Computed values

* YTa2Ga4 [I4/mmm], compare: mixture: BEEF-vdW DFT formation energy E_form (BEEF-vdW) -0.363 eV per atom, BEEF-vdW ensemble spread in E_form 0.110 eV per atom, ensemble error estimate for the energy with respect to the mixture of competing phases 15 meV per atom, ensemble probability of stability against decomposition into its competing phases 6 %
* ThRh2In2 [Cmc21]: rev-vdW-DF2 crystallographic density D_x 10.46 g/cm^3, decomposition energy ΔE_d (compound minus competing phases) 22 meV per atom, density of states at the Fermi level 0.46 per eV per atom